When HCl on clean tetragonal SrTiO₃(001) with an outermost SrO layer (molecular adsorbate, areal density 0.83 nm⁻²) is calculated with r2SCAN+rVV10 (remark: the real surface's reconstruction is left out; at best metastable, as a reacted form is lower in r2SCAN+rVV10), the closest bonding distance of adsorbate Cl to surface Sr is 3.37 Å and the largest-magnitude change in Cl-H bond length on adsorption (signed) is 0.013 Å.